Computed values

inward diffusion of F at the Si-terminated tetragonal WSi2(112) surface, the most weakly bound atom of an adsorbed layer of 4.8 F atoms/nm² (4 per cell), with the others left on the surface, from its most stable site on the surface to that up to 2.15 Å deep by BEEF-vdW + harmonic transition-state theory on rescaled rev-vdW-DF2 geometries and vibrations (remark: not checked against measurements; the saddle leads to a state with another adatom moved) → log₁₀(k/s⁻¹) at 200 °C -42.6, log₁₀(k/s⁻¹) at 300 °C -33.1, log₁₀(k/s⁻¹) at 400 °C -26.4
outward migration of oxygen at Ru(10-10), O adlayer at 4.3 at./nm² (3 at./cell), only the most weakly held atom starting below the surface, from its energetically preferred site within a depth of 2.15 Å to its preferred surface site by r2SCAN+rVV10 + harmonic transition-state theory on rescaled rev-vdW-DF2 geometries and vibrations (remark: not checked against measurements; rough, as the saddle is mainly a motion of other atoms; the saddle leads to a state with another adatom moved; almost no barrier, so only a formal rate) → log₁₀(k/s⁻¹) at 200 °C 12.8, log₁₀(k/s⁻¹) at 300 °C 12.8, log₁₀(k/s⁻¹) at 400 °C 12.9
outward diffusion of N at the stepped Rh(211) surface, 1.4 N atoms/nm², from its most stable site up to 2.15 Å deep to that on the surface by RPBE + harmonic transition-state theory on rescaled rev-vdW-DF2 geometries and vibrations (remark: the same calculation in rev-vdW-DF2 missed its lab check) → log₁₀(k/s⁻¹) at 200 °C 11.0, log₁₀(k/s⁻¹) at 300 °C 11.3, log₁₀(k/s⁻¹) at 400 °C 11.6
inward transport of S at the Al-terminated γ-TiAl(110) surface, indices of the four-atom cell, 1.5 S atoms/nm², from its most stable site up to 2.15 Å deep to that 2.15 to 5 Å deep by RPBE + harmonic transition-state theory on rescaled rev-vdW-DF2 geometries and vibrations (remark: not checked against measurements; metastable, as a structure with a displaced host atom lies lower) → log₁₀(k/s⁻¹) at 200 °C -11.3, log₁₀(k/s⁻¹) at 300 °C -7.0, log₁₀(k/s⁻¹) at 400 °C -4.0
F diffusion from a deeper to a shallower site at Si/Ti-terminated TiSi(210), axes b < c < a, the most weakly bound atom of an adsorbed layer of 5.1 F atoms/nm² (5 per cell), with the others left on the surface, from its most stable site up to 2.15 Å deep to that on the surface by BEEF-vdW + harmonic transition-state theory on rescaled rev-vdW-DF2 geometries and vibrations (remark: not checked against measurements) → log₁₀(k/s⁻¹) at 200 °C 9.1, log₁₀(k/s⁻¹) at 300 °C 9.8, log₁₀(k/s⁻¹) at 400 °C 10.2
N out-diffusion at the ferromagnetic Ni(111) surface, 2.1 nitrogen atoms per square nanometer, reaching the best surface site from the best buried site no deeper than 2.15 Å by RPBE + harmonic transition-state theory on rescaled rev-vdW-DF2 geometries and vibrations (remark: the same calculation in rev-vdW-DF2 missed its lab check) → log₁₀(k/s⁻¹) at 200 °C 7.9, log₁₀(k/s⁻¹) at 300 °C 8.8, log₁₀(k/s⁻¹) at 400 °C 9.5
O diffusion into the Pt(111) surface, adsorbed oxygen at 14.8 atoms per nm² (7 per cell), only the most loosely bound atom below the surface, moving from its most favorable site at most 2.15 Å deep to the most favorable one between 2.15 and 4.3 Å deep by RPBE + harmonic transition-state theory on rescaled rev-vdW-DF2 geometries and vibrations (remark: not checked against measurements; a host atom moved far off its site; metastable, as a structure with a displaced host atom lies lower; the saddle leads to a state with a displaced host atom) → log₁₀(k/s⁻¹) at 200 °C -3.5, log₁₀(k/s⁻¹) at 300 °C -0.6, log₁₀(k/s⁻¹) at 400 °C 1.5
amorphous SiBCN with 8% H (modelled as Si28B24N54C8H10), reaction Si-N + CH3OH → Si-OCH3 + H-N of one molecule with one Si-N bond, at one 1.84 Å bond picked for a low transition state and for a low product, with the attacked Si bonded to 4 N, and the leaving N to 3 Si at angles of 108° and 129° to the bond by transition-state theory on r2SCAN+rVV10 (remark: not checked against measurements; the glass is a bond-switching model; this glass's gap and easiest reactions may be those of defects; may be several orders of magnitude too high; no tunnelling or back reaction) → log10 rate coefficient (s⁻¹, molecule already at the bond, 25 °C) 5.9, lg r at 25 °C (reaction frequency r per bond in s⁻¹, gas uptake equilibrated at 1 bar) 5.9
amorphous phase of SnO2, reaction Sn-O + CH3OH → Sn-OCH3 + H-O of one molecule with one Sn-O bond, attack on the Sn of an SnO5 unit at one 1.93 Å bond chosen for a low saddle point, leaving O shared by 2 Sn with a bridging angle of 141° by transition-state theory on r2SCAN+rVV10 (remark: not checked against measurements; a learned potential made the glass; other bonds change too; the search is unsure in glasses with a metal; the attacked bond doesn't fully break; no tunnelling or back reaction) → log10 rate coefficient (s⁻¹, molecule already at the bond, 400 °C) 9.5, lg r at 400 °C (reaction frequency r per bond in s⁻¹, gas uptake equilibrated at 1 bar) -8.0, log10 rate coefficient (s⁻¹, molecule already at the bond, 900 °C) 11.1, lg r at 900 °C (reaction frequency r per bond in s⁻¹, gas uptake equilibrated at 1 bar) -3.5
P diffusion into the Nb(110) surface, 1.6 P atoms/nm², from the most stable surface site to the most stable site 2.15–4.3 Å below the surface by r2SCAN+rVV10 + harmonic transition-state theory on rescaled rev-vdW-DF2 geometries and vibrations (remark: not checked against measurements) → log₁₀(k/s⁻¹) at 200 °C -25.2, log₁₀(k/s⁻¹) at 300 °C -18.7, log₁₀(k/s⁻¹) at 400 °C -14.1
F diffusion away from the bulk at the Si-terminated ZrSi2(021) surface, axes c < a < b, the most weakly bound atom of an adsorbed layer of 9.8 F atoms/nm² (6 per cell), with the others left on the surface, from its most stable site up to 2.58 Å deep to that on the surface by r2SCAN+rVV10 + harmonic transition-state theory on rescaled rev-vdW-DF2 geometries and vibrations (remark: not checked against measurements; metastable, as a structure with a displaced host atom lies lower; a whole plane shifted sideways, so it may depend on the slab's size; a lower minimum on the inner side makes the barrier from there higher; the saddle leads to a state with another adatom moved) → log₁₀(k/s⁻¹) at 200 °C -2.8, log₁₀(k/s⁻¹) at 300 °C -0.1, log₁₀(k/s⁻¹) at 400 °C 1.8
outward diffusion of H at the Al/Ru-terminated RuAl(110) surface, the most weakly bound atom of an adsorbed layer of 10.5 H atoms/nm² (8 per cell), with the others left on the surface, from its most stable site 2.15 to 4.3 Å deep to that up to 2.15 Å deep, no tunneling by RPBE + harmonic transition-state theory on rescaled rev-vdW-DF2 geometries and vibrations (remark: not checked against measurements) → log₁₀(k/s⁻¹) at 200 °C 11.5, log₁₀(k/s⁻¹) at 300 °C 11.8, log₁₀(k/s⁻¹) at 400 °C 12.0